Simulation summary

[HSE06] GeN₂SiV₄ (P6̄m2), substitutional gallium impurity at the germanium site (Ga_Ge), substituted fraction x = 1/4: electronic density of states near the Fermi level (within about 0.4 eV) = 0.545 states/eV per atom